Within r2SCAN meta-GGA, Mg3ZrRh4 (space group R-3m) is found to have an interband imaginary permittivity ε″ at 0.5 eV of 27, an interband imaginary permittivity ε″ at 0.75 eV of 53, an interband imaginary permittivity ε″ at 1 eV of 23, an interband imaginary permittivity ε″ at 1.25 eV of 20, an interband imaginary permittivity ε″ at 1.5 eV of 23 and an interband imaginary permittivity ε″ at 2 eV of 15.

Nb12AlSn3 (space group Pmmm) was studied in r2SCAN meta-GGA, where its interband imaginary permittivity ε″ at 3 eV equals 21 and its interband imaginary permittivity ε″ at 5 eV equals 9.9.

Within r2SCAN meta-GGA, CaPt5B2 (space group Immm) is found to have an interband imaginary permittivity ε″ at 0.5 eV of 29, an interband imaginary permittivity ε″ at 0.75 eV of 29, an interband imaginary permittivity ε″ at 1 eV of 23, an interband imaginary permittivity ε″ at 1.25 eV of 23, an interband imaginary permittivity ε″ at 1.5 eV of 26 and an interband imaginary permittivity ε″ at 2 eV of 27.

Within r2SCAN meta-GGA, Ba2Ca3Si7 (space group P-62m) is found to have an interband imaginary permittivity ε″ at 0.5 eV of 21, an interband imaginary permittivity ε″ at 0.75 eV of 22, an interband imaginary permittivity ε″ at 1 eV of 12, an interband imaginary permittivity ε″ at 1.25 eV of 10, an interband imaginary permittivity ε″ at 1.5 eV of 11 and an interband imaginary permittivity ε″ at 2 eV of 7.4.

Within r2SCAN meta-GGA, RuRh2Pt (space group I-4m2) is found to have an interband imaginary permittivity ε″ at 3 eV of 17 and an interband imaginary permittivity ε″ at 5 eV of 3.7.

Mg6AuGa2 (space group P-62m) was studied in r2SCAN meta-GGA, where its interband imaginary permittivity ε″ at 3 eV equals 10 and its interband imaginary permittivity ε″ at 5 eV equals 2.1.

Within r2SCAN meta-GGA, ScTiAg (space group Cmcm) is found to have an interband imaginary permittivity ε″ at 0.5 eV of 62, an interband imaginary permittivity ε″ at 0.75 eV of 43, an interband imaginary permittivity ε″ at 1 eV of 41, an interband imaginary permittivity ε″ at 1.25 eV of 33, an interband imaginary permittivity ε″ at 1.5 eV of 24 and an interband imaginary permittivity ε″ at 2 eV of 18.

TlRhPaS3 (space group Cmcm) was studied in r2SCAN meta-GGA, where its interband imaginary permittivity ε″ at 0.5 eV equals 0.25, its interband imaginary permittivity ε″ at 0.75 eV equals 6.7, its interband imaginary permittivity ε″ at 1 eV equals 9.3, its interband imaginary permittivity ε″ at 1.25 eV equals 7.9, its interband imaginary permittivity ε″ at 1.5 eV equals 8.3 and its interband imaginary permittivity ε″ at 2 eV equals 7.2.

Within r2SCAN meta-GGA, Y8CoIr2 (space group C2/m) is found to have an interband imaginary permittivity ε″ at 3 eV of 10 and an interband imaginary permittivity ε″ at 5 eV of 5.6.

Within r2SCAN meta-GGA, VRu2Rh (space group P4/mmm) is found to have an interband imaginary permittivity ε″ at 3 eV of 25 and an interband imaginary permittivity ε″ at 5 eV of 7.4.

Within r2SCAN meta-GGA, WMoB2 (space group I-4m2) is found to have an interband imaginary permittivity ε″ at 3 eV of 14 and an interband imaginary permittivity ε″ at 5 eV of 14.

Within r2SCAN meta-GGA, ScMgCuAg (space group F-43m) is found to have an interband imaginary permittivity ε″ at 3 eV of 8.0 and an interband imaginary permittivity ε″ at 5 eV of 8.8.

Y2AuSn (space group Amm2) was studied in r2SCAN meta-GGA, where its interband imaginary permittivity ε″ at 0.5 eV equals 29, its interband imaginary permittivity ε″ at 0.75 eV equals 23, its interband imaginary permittivity ε″ at 1 eV equals 21, its interband imaginary permittivity ε″ at 1.25 eV equals 14, its interband imaginary permittivity ε″ at 1.5 eV equals 25 and its interband imaginary permittivity ε″ at 2 eV equals 18.

Within r2SCAN meta-GGA, NbPdCu (space group I4mm) is found to have an interband imaginary permittivity ε″ at 0.5 eV of 108, an interband imaginary permittivity ε″ at 0.75 eV of 68, an interband imaginary permittivity ε″ at 1 eV of 49, an interband imaginary permittivity ε″ at 1.25 eV of 37, an interband imaginary permittivity ε″ at 1.5 eV of 30 and an interband imaginary permittivity ε″ at 2 eV of 19.

Nb2Co2Zn (space group P4/mbm) was studied in r2SCAN meta-GGA, where its interband imaginary permittivity ε″ at 0.5 eV equals 72, its interband imaginary permittivity ε″ at 0.75 eV equals 46, its interband imaginary permittivity ε″ at 1 eV equals 36, its interband imaginary permittivity ε″ at 1.25 eV equals 34, its interband imaginary permittivity ε″ at 1.5 eV equals 29 and its interband imaginary permittivity ε″ at 2 eV equals 31.

thiospinel NiCo2S4 was studied in r2SCAN meta-GGA, where its interband imaginary permittivity ε″ at 0.5 eV equals 51, its interband imaginary permittivity ε″ at 0.75 eV equals 15, its interband imaginary permittivity ε″ at 1 eV equals 6.4, its interband imaginary permittivity ε″ at 1.25 eV equals 8.1, its interband imaginary permittivity ε″ at 1.5 eV equals 15 and its interband imaginary permittivity ε″ at 2 eV equals 20.

Within r2SCAN meta-GGA, InTaSe2 (space group P-6m2) is found to have an interband imaginary permittivity ε″ at 0.5 eV of 41, an interband imaginary permittivity ε″ at 0.75 eV of 48, an interband imaginary permittivity ε″ at 1 eV of 19, an interband imaginary permittivity ε″ at 1.25 eV of 8.4, an interband imaginary permittivity ε″ at 1.5 eV of 4.8 and an interband imaginary permittivity ε″ at 2 eV of 8.8.

Within r2SCAN meta-GGA, LaAuZn (space group P6_3/mmc) is found to have an interband imaginary permittivity ε″ at 0.5 eV of 69, an interband imaginary permittivity ε″ at 0.75 eV of 61, an interband imaginary permittivity ε″ at 1 eV of 41, an interband imaginary permittivity ε″ at 1.25 eV of 31, an interband imaginary permittivity ε″ at 1.5 eV of 20 and an interband imaginary permittivity ε″ at 2 eV of 10.

Within r2SCAN meta-GGA, Sc3GaC (space group Pm-3m) is found to have an interband imaginary permittivity ε″ at 0.5 eV of 24, an interband imaginary permittivity ε″ at 0.75 eV of 18, an interband imaginary permittivity ε″ at 1 eV of 15, an interband imaginary permittivity ε″ at 1.25 eV of 14, an interband imaginary permittivity ε″ at 1.5 eV of 15 and an interband imaginary permittivity ε″ at 2 eV of 14.

Ta3Mo13 (space group Amm2) was studied in r2SCAN meta-GGA, where its interband imaginary permittivity ε″ at 0.5 eV equals 38, its interband imaginary permittivity ε″ at 0.75 eV equals 25, its interband imaginary permittivity ε″ at 1 eV equals 31, its interband imaginary permittivity ε″ at 1.25 eV equals 37, its interband imaginary permittivity ε″ at 1.5 eV equals 35 and its interband imaginary permittivity ε″ at 2 eV equals 27.

Within r2SCAN meta-GGA, Rh2MnSi (space group P4/mmm) is found to have an interband imaginary permittivity ε″ at 3 eV of 15 and an interband imaginary permittivity ε″ at 5 eV of 7.5.

Sr3Cu2Sn7 (space group Cmmm) was studied in r2SCAN meta-GGA, where its interband imaginary permittivity ε″ at 3 eV equals 13 and its interband imaginary permittivity ε″ at 5 eV equals 4.9.

YNiAu (space group C2/m) was studied in r2SCAN meta-GGA, where its interband imaginary permittivity ε″ at 0.5 eV equals 50, its interband imaginary permittivity ε″ at 0.75 eV equals 34, its interband imaginary permittivity ε″ at 1 eV equals 29, its interband imaginary permittivity ε″ at 1.25 eV equals 28, its interband imaginary permittivity ε″ at 1.5 eV equals 27 and its interband imaginary permittivity ε″ at 2 eV equals 20.

Hf2IrCu (space group Fm-3m) was studied in r2SCAN meta-GGA, where its interband imaginary permittivity ε″ at 3 eV equals 6.1 and its interband imaginary permittivity ε″ at 5 eV equals 15.

Within r2SCAN meta-GGA, Rh6Ge2Si (space group P-62m) is found to have an interband imaginary permittivity ε″ at 0.5 eV of 78, an interband imaginary permittivity ε″ at 0.75 eV of 61, an interband imaginary permittivity ε″ at 1 eV of 48, an interband imaginary permittivity ε″ at 1.25 eV of 45, an interband imaginary permittivity ε″ at 1.5 eV of 36 and an interband imaginary permittivity ε″ at 2 eV of 21.

YHf4Ir5 (space group P4/mmm) was studied in r2SCAN meta-GGA, where its interband imaginary permittivity ε″ at 0.5 eV equals 52, its interband imaginary permittivity ε″ at 0.75 eV equals 39, its interband imaginary permittivity ε″ at 1 eV equals 47, its interband imaginary permittivity ε″ at 1.25 eV equals 25, its interband imaginary permittivity ε″ at 1.5 eV equals 16 and its interband imaginary permittivity ε″ at 2 eV equals 9.9.

Within r2SCAN meta-GGA, Ca2AgNiN2 (space group Pmmm) is found to have an interband imaginary permittivity ε″ at 3 eV of 6.2 and an interband imaginary permittivity ε″ at 5 eV of 4.7.

Within r2SCAN meta-GGA, LuPtIn (space group P-62m) is found to have an interband imaginary permittivity ε″ at 0.5 eV of 37, an interband imaginary permittivity ε″ at 0.75 eV of 23, an interband imaginary permittivity ε″ at 1 eV of 25, an interband imaginary permittivity ε″ at 1.25 eV of 23, an interband imaginary permittivity ε″ at 1.5 eV of 20 and an interband imaginary permittivity ε″ at 2 eV of 17.

Y2ZrZn6 (space group P6/mmm) was studied in r2SCAN meta-GGA, where its interband imaginary permittivity ε″ at 3 eV equals 6.9 and its interband imaginary permittivity ε″ at 5 eV equals 9.7.

VWMo4 (space group Cmmm) was studied in r2SCAN meta-GGA, where its interband imaginary permittivity ε″ at 3 eV equals 23 and its interband imaginary permittivity ε″ at 5 eV equals 20.

La2Ag3ZnGa4 (space group P-4m2) was studied in r2SCAN meta-GGA, where its interband imaginary permittivity ε″ at 3 eV equals 10 and its interband imaginary permittivity ε″ at 5 eV equals 7.0.

ScPd7Si2 (space group I4/mmm) was studied in r2SCAN meta-GGA, where its interband imaginary permittivity ε″ at 0.5 eV equals 64, its interband imaginary permittivity ε″ at 0.75 eV equals 34, its interband imaginary permittivity ε″ at 1 eV equals 19, its interband imaginary permittivity ε″ at 1.25 eV equals 17, its interband imaginary permittivity ε″ at 1.5 eV equals 22 and its interband imaginary permittivity ε″ at 2 eV equals 26.